{"compound": "V2Ga3", "space_group": "P-1", "method": "AM05", "mean density of states in a window of roughly ±0.2 eV centred on EF [states/eV per atom]": 0.450}
{"compound": "Ba2Pd4AuBi3", "space_group": "P-4m2, tetragonal", "method": "optPBE-vdW", "formation energy per atom [eV per atom]": -0.61}
{"compound": "Ni8Al", "space_group": "I4/mmm", "method": "WC", "mean density of states in a window of roughly ±0.2 eV centred on EF [states/eV per atom]": 1.327, "near-EF spin polarization [%]": -55.02, "maximum local spin moment [μB]": 0.421}
{"compound": "NaBrF", "space_group": "I4/mmm, tetragonal", "system": "on the lattice of NaClF", "method": "r²SCAN", "average electron effective mass [m₀]": 0.77}